Simulation summary

## isolated slab with 6 metal-atom layers built from bulk P21/c ZrO2 in the (001) orientation, 2×1 cell, bare, doped with 1 Ti for Zr per 54 Å² cell, dopants in the outermost cation layer
LDA on r²SCAN+rVV10 geometries results
remark: not checked against measurements
dissolution energy of rutile TiO2 with displaced host cations forming monoclinic ZrO2: -0.560 eV per Ti
doping-induced change in the vacuum level difference (dopant-side surface minus opposite surface): -0.09 eV

## isolated slab with 6 metal-atom layers built from bulk P21/c HfO2 in the (-111) orientation, with 2 H2O taken up on each face, doped with 1 Ti for Hf per 44 Å² cell, dopants in the second cation layer
r²SCAN on r²SCAN+rVV10 geometries results
remark: not checked against measurements
dissolution energy of rutile TiO2 with displaced host cations forming monoclinic HfO2: 0.315 eV per Ti